## ZrCo3B2 (R-3m, no. 166)
r2SCAN meta-GGA results
remark: metallic, and in good metals electrons carry most of the heat
bulk modulus divided by modulus of rigidity: 1.72
longitudinal elastic wave velocity (vl): 7.63 km s⁻¹
transverse wave speed cT: 4.37 km s⁻¹
mean acoustic wave velocity: 4.85 km s⁻¹
characteristic Debye temperature Θ: 670 K
lower limit of lattice thermal conductivity: 2.0 W/(m K)